DFT results

## rock-salt HLi
DFT (r2SCAN) results
theoretical minimum direct band gap: 3.63 eV

## monoclinic InNp2S6Tl3 (C2/m, no. 12)
hybrid DFT (HSE06) results
theoretical minimum direct band gap: 0.99 eV

## trigonal Br6KNiPu (P-31c, no. 163)
r²SCAN+U results
theoretical minimum direct band gap: 1.93 eV
theoretical E_g^SOC: 1.72 eV

## monoclinic C13H14O3S2 (P2_1, no. 4)
hybrid DFT (HSE06) results
theoretical minimum direct band gap: 4.32 eV
theoretical E_g^SOC: 4.29 eV